Simulation summary

Compound & Symmetry & System & Theory & Remark & Result \\
\hline
SnWO5 & Pm & -0.75% biaxial strain in the (001) plane & SevenNet-0 (machine-learned potential) & - & E_strain 1.530 meV per atom; average in-plane stress (σxx + σyy)/2 (tensile > 0) -2.345 GPa \\
TiSiC2 & P3m1 & +3% biaxial strain in the (0001) plane, other dimensions held & PET-OMat-S (machine-learned potential) & - & E_strain 26.04 meV per atom; average in-plane stress (σxx + σyy)/2 (tensile > 0) 10.94 GPa \\
InGaO3 & R3c & +1.5% (11-20) biaxial strain & PW91 & - & E_strain 3.788 meV per atom; average in-plane stress (σxx + σyy)/2 (tensile > 0) 3.374 GPa \\
cubic perovskite potassium magnesium trifluoride & - & uniaxial [110] strain of +3%, laterally clamped & PBE+D4 & - & E_strain 4.401 meV per atom; axial stress under uniaxial loading (tensile positive) 3.402 GPa \\
CdZn3Se3Te & Pmm2 & applied [010]–[100] shear of +1.8% & Stillinger-Weber (force field) & - & E_strain 0.610 meV per atom; shear stress component 0.428 GPa \\
hexagonal diamond silicon & P63/mmc & +3% (0001) biaxial strain & PBEsol & - & E_strain 24.02 meV per atom; average in-plane stress (σxx + σyy)/2 (tensile > 0) 6.115 GPa \\
Sc3Al2N5 & C2/m & (100) plane strained biaxially by -4.5%, remaining dimensions unchanged & PET-MAD-S 1.6 (machine-learned potential) & - & E_strain 77.74 meV per atom; average in-plane stress (σxx + σyy)/2 (tensile > 0) -30.47 GPa \\
BaCaTi2O6 & Imm2 & +2% biaxial strain in the (100) plane, other dimensions held & CHGNet 0.3.0 (machine-learned potential) & - & E_strain 8.185 meV per atom; average in-plane stress (σxx + σyy)/2 (tensile > 0) 4.797 GPa \\
GaAl2As3 & P3m1 & +1% (0001) biaxial strain & PBEsol & - & E_strain 2.217 meV per atom; average in-plane stress (σxx + σyy)/2 (tensile > 0) 1.539 GPa \\
Ti2Co3Al3 & P-4m2 & -1.5% biaxial strain in the (001) plane & PET-OMat-S (machine-learned potential) & - & E_strain 3.716 meV per atom; average in-plane stress (σxx + σyy)/2 (tensile > 0) -2.966 GPa \\
CrTi2VC4 & C2/m & -0.8% (100) biaxial strain & MACE-MPA-0 (machine-learned potential) & - & E_strain 2.080 meV per atom; average in-plane stress (σxx + σyy)/2 (tensile > 0) -4.574 GPa \\
Bi2Sb4Te9 & P-3m1 & -4.5% (0001) biaxial strain & PET-MAD-S 1.6+D3(BJ) (machine-learned potential) & - & E_strain 28.33 meV per atom; average in-plane stress (σxx + σyy)/2 (tensile > 0) -3.185 GPa \\
alpha-boron & - & [1-100] axis strained uniaxially by +3% & PET-MAD-S 1.6 (machine-learned potential) & - & E_strain 7.881 meV per atom; axial stress under uniaxial loading (tensile positive) 11.33 GPa \\
TaNbP2 & Imm2 & [010] axis strained uniaxially by +3% & MACE-MPA-0+D3(BJ) (machine-learned potential) & - & E_strain 13.31 meV per atom; axial stress under uniaxial loading (tensile positive) 9.239 GPa \\
Cu2GaInSe4 & I-4 & (001) plane strained biaxially by +2.4%, remaining dimensions unchanged & PBEsol & doubtful & E_strain 11.04 meV per atom \\
Cr2WMoN4 & Pmm2 & -1.5% (001) biaxial strain & SevenNet-0 (machine-learned potential) & - & E_strain 8.680 meV per atom; average in-plane stress (σxx + σyy)/2 (tensile > 0) -9.693 GPa \\
CdZnW2O8 & P2 & applied [001]–[010] shear of +3% & PBEsol & - & E_strain 1.980 meV per atom; shear stress component 1.795 GPa \\
Cs3AgO & P63/mmc & (10-10) plane strained biaxially by -3%, remaining dimensions unchanged & MACE-MPA-0+D3(BJ) (machine-learned potential) & - & E_strain 6.745 meV per atom; average in-plane stress (σxx + σyy)/2 (tensile > 0) -0.969 GPa \\
rhombohedral germanium monotelluride & - & -0.8% (11-20) biaxial strain & LDA & - & E_strain 1.093 meV per atom; average in-plane stress (σxx + σyy)/2 (tensile > 0) -0.855 GPa \\
BaSrTi2O6 (BST50) & Fm-3m & (001) plane strained biaxially by -4.5%, remaining dimensions unchanged & PBE & - & E_strain 75.38 meV per atom; average in-plane stress (σxx + σyy)/2 (tensile > 0) -23.79 GPa \\
Li6NBr3 & I4/m & [100] axis strained uniaxially by -1.5% & PBE & - & E_strain 0.478 meV per atom; axial stress under uniaxial loading (tensile positive) -0.464 GPa \\
BeZn3S4 & P3m1 & -2% (11-20) biaxial strain & PET-OMat-S (machine-learned potential) & - & E_strain 6.899 meV per atom; average in-plane stress (σxx + σyy)/2 (tensile > 0) -2.912 GPa \\
HfZrO4 (HZO) & Pc & -0.75% (100) biaxial strain & PET-OMAD-S (machine-learned potential) & - & E_strain 1.538 meV per atom; average in-plane stress (σxx + σyy)/2 (tensile > 0) -2.848 GPa \\
beta-quartz silicon dioxide & - & applied [1-100]–[11-20] shear of +0.75% & rigid-ion Morse (force field) & - & E_strain 0.142 meV per atom; shear stress component 0.439 GPa \\